| Compound | Case | Functional | Net spin on all the C atoms [electrons] | Net spin on all the N atoms [electrons] | Net spin on all the O atoms [electrons] | Net spin on all the Si atoms [electrons] |
|---|---|---|---|---|---|---|
| 4H-SiC | nitrogen in an interstitial position complexed with oxygen in an interstitial position (N$_\text{i}$–O$_\text{i}$), 4H polytype, charge +2, spin 1/2, about Cs symmetry | r²SCAN on HSE06 geometries | 0.47 | 0.32 | 0.01 | 0.20 |